First-principles data

MoSi2 [I4/mmm], C11b structure, in tension along [101], other stresses relaxed by DFT (r2SCAN) (remark: past the first instability in r2SCAN) -> distance between the Mo-Si neighbours that the load stretches most (at 12.5% tensile strain) 2.963 Å, distance between the Mo-Si neighbours that the load stretches most (at 15% tensile strain) 3.052 Å, distance between the Mo-Si neighbours that the load stretches most (at 17.5% tensile strain) 3.143 Å